Calculated properties

Task: estimate the HSE06-D3(BJ)//r²SCAN+rVV10 result for the etch step (*O)3SiF + CF4(g) → (*O)2SiF2 + *OCF3 (CF4 breaking the Si-O back bond) on α-cristobalite SiO2(101) surface with a coverage of 4.9 F/nm² (1.63 nm² cell) (remark: r2SCAN+rVV10 missed its lab check on barriers).
Answer: ΔE‡ relative to the adsorbed reactants 3.70 eV, E_TS (relative to separated reactants) 3.56 eV, E_a,rev 2.92 eV and overall barrier height (largest energy of any state relative to any preceding state) 3.70 eV

Task: estimate the HSE06-D3(BJ)//r²SCAN+rVV10 result for the etch step (*Si)Si(OH)3 → *Si(OH) + Si(OH)2(g) (Si(OH)2 leaving) on Si(111) with a monolayer of H (one on each outermost Si atom) (1.15 nm² cell) (remark: r2SCAN+rVV10 missed its lab check on barriers; a lower path may exist; the products lie above the transition state; the saddle covers only part of the step).
Answer: energy barrier 1.96 eV and overall activation energy (maximum energy rise from any state to any later state, desorption included) 2.36 eV

Task: estimate the HSE06-D3(BJ)//r²SCAN+rVV10 result for the reaction SiMe3(NMe2) → SiMe3* + NMe2* (SiMe3(NMe2) = (dimethylamino)trimethylsilane) on amorphous WO3 with 4.1 OH per nm² (a model of tungsten's native oxide) (1.46 nm² cell) (remark: r2SCAN+rVV10 missed its lab check on barriers; one patch of a glass that a learned potential made).
Answer: transition-state energy relative to the adsorbed state 0.71 eV and apparent activation energy relative to the separated reactants 0.07 eV

Q: What does RPBE//r²SCAN+rVV10 give for the etch step (*C)3SiH + H2O(g) → (*C)2SiH(OH) + *CH (H2O breaking the Si-C back bond) on 4H-SiC(0001):H (1 H per top Si) (0.98 nm² cell) (remark: r2SCAN+rVV10 missed its lab check on barriers; on the hexagonally stacked one of this polytype's two terraces)?
A: The ΔE‡ relative to the adsorbed reactants is 2.77 eV, the E_TS (relative to separated reactants) is 2.81 eV, the E_a,rev is 1.27 eV and the overall barrier height (largest energy of any state relative to any preceding state) is 2.81 eV.

Task: estimate the HSE06-D3(BJ)//r²SCAN+rVV10 result for the reaction P(SiH3)3(g) + Cl* → P(SiH3)2* + SiH3Cl(g) (exchange with a surface group; the two bonds swap partners) at a surface Ge atom next to Si on Si(001)-(2×1)-Cl surface (2.36 nm² cell) (remark: not checked against measurements).
Answer: forward reaction barrier from the adsorbed state 0.80 eV, TS energy vs. separated reactants 0.36 eV and reverse activation barrier measured from the adsorbed final state 0.59 eV

Q: What does rev-vdW-DF2//r²SCAN+rVV10 give for the reaction O-H* + Ir(acac)3 → O-Ir(acac)2* + Hacac (first ligand exchange) on hydroxylated monoclinic HfO2(-111), with 2.3 terminal OH and 2.3 bridging OH per nm² (1.31 nm² cell) (remark: r2SCAN+rVV10 missed its lab check on barriers; crowded by its periodic images)?
A: The forward reaction barrier from the adsorbed state is 1.67 eV and the reverse barrier (from the adsorbed state) is 2.35 eV.

Task: estimate the r²SCAN+rVV10 result for the reaction SiH4(g) → SiH3* + H* (dissociative adsorption; SiH3 goes to the Ga adatom and H to the Ga rest atom) at an adatom and the nearest rest atom (bare Ga and bare Ga) on clean GaN(0001)-(2×2) with Ga adatoms (1.05 nm² cell) (remark: this method missed its lab check on barriers; other bonds change too).
Answer: forward reaction barrier from the adsorbed state 0.32 eV, TS energy vs. separated reactants -0.25 eV and energetic span δE, max(E_j − E_i) with state j after state i 0.32 eV

Task: estimate the rev-vdW-DF2//r²SCAN+rVV10 result for the reaction RuCp2 → Ru(C5H5)* + C5H5* (dissociative adsorption) on Pt(111), with a quarter layer of O in fcc hollows (2×2) (1.07 nm² cell) (remark: r2SCAN+rVV10 missed its lab check on barriers; a lower path may exist; its electronic state is in doubt).
Answer: forward reaction barrier from the adsorbed state 0.67 eV, TS energy vs. separated reactants -0.05 eV, E_a,rev 0.46 eV and energetic span δE, max(E_j − E_i) with state j after state i 0.67 eV

Task: estimate the ωB97M-V//r²SCAN+rVV10 result for the reaction O-H* + MoF6 → O-MoF5* + HF (first ligand exchange) on hydroxyl-terminated α-Al2O3(0001), 15.3 bridging OH per nm² (1.37 nm² cell) (remark: r2SCAN+rVV10 missed its lab check on barriers).
Answer: activation energy from an intermediate 0.27 eV, TS energy vs. separated reactants -0.48 eV, reverse barrier height with respect to an intermediate 0.88 eV and overall activation energy, largest rise from any state to a later one, with desorption included 0.61 eV

Task: estimate the r²SCAN+rVV10 result for the etch step (*Ge)3GeCl + HCl(g) → (*Ge)2GeCl2 + *GeH (HCl breaking the Ge-Ge back bond) on Ge(111) covered by 1 ML Cl (one per top Ge atom) (1.25 nm² cell) (remark: this method missed its lab check on barriers).
Answer: intrinsic barrier from the adsorbed state 2.53 eV, E_TS relative to the separated reactants 2.38 eV, reverse reaction barrier 1.24 eV and highest overall barrier between any state and a later state on the energy profile 2.53 eV

Task: estimate the HSE06-D3(BJ)//r²SCAN+rVV10 result for the reaction N-Hf(NMe2)3* + NH3 + NH3 → N-Hf(NH2)(NMe2)2* + HNMe2 + NH3 (co-reactant's ligand exchange; following N-H* + Hf(NMe2)4 → N-Hf(NMe2)3* + HNMe2; the grafted Hf is bonded to one NH and one NH2 of the surface) on β-Si3N4(0001) with mixed NH2 (6.0 per nm²) and NH (6.0 per nm²) termination (1.50 nm² cell) (remark: r2SCAN+rVV10 missed its lab check on barriers).
Answer: forward reaction barrier from the adsorbed state 1.16 eV, TS energy vs. separated reactants 0.07 eV, reverse activation barrier measured from the adsorbed final state 0.55 eV and overall activation energy, largest rise from any state to a later one, with desorption included 1.19 eV